DFT results

Q: What does DFT-r2SCAN give for VMo in Cmmm?
A: The Bader partial charge averaged over V sites is 0.52 e and the Bader partial charge averaged over Mo sites is -0.52 e.

Task: estimate the DFT-r2SCAN result for Zr3TiAu4 in P4mm.
Answer: L* 79, a* value 1, yellowness (b*) 1 and CIELAB chroma 1

Task: estimate the DFT-r2SCAN result for CoIr5 in Cmmm.
Answer: D(E_F) with spin-orbit interaction 0.84 per eV per atom and cohesive energy with SOC 6.09 eV/atom

Task: estimate the DFT-r2SCAN result for RbCrS2 in R-3m.
Answer: Cr local moment 2.86 μB and S local moment -0.08 μB